Calculated properties

compound	case	theory	result
polar orthorhombic HfO$_2$ (space group 29) with cation-site Y at 12.5% and compensating O vacancies on 3.12% of the O sublattice	ε$_{xx}$ = ε$_{yy}$ = +2% referred to the polar phase's (111) plane, this phase's own lowest-energy orientation, one SQS realization, Hf$_{28}$Y$_4$O$_{62}$	r2SCAN+rVV10	mean atomic charge of Y from Bader analysis 2.25 e; mean atomic charge of Hf from Bader analysis 2.73 e; mean atomic charge of O from Bader analysis -1.38 e
antipolar Pbca-HfO$_2$ with 3.12% of the host cations replaced by yttrium and 3.12% by vanadium	fully relaxed, single Hf$_{30}$YVO$_{64}$ SQS	r2SCAN+rVV10	mean atomic charge of Y from Bader analysis 2.25 e; mean atomic charge of Hf from Bader analysis 2.73 e; mean atomic charge of V from Bader analysis 2.34 e; mean atomic charge of O from Bader analysis -1.35 e
tetragonal (P42/nmc) ZrO2 with Y on 6.25% of the cation sites and V on 6.25% of the cation sites	stress-free, one quasi-random Zr28Y2V2O64 cell	r2SCAN+rVV10	mean atomic charge of Y from Bader analysis 2.27 e; mean atomic charge of Zr from Bader analysis 2.70 e; mean atomic charge of V from Bader analysis 2.32 e; mean atomic charge of O from Bader analysis -1.32 e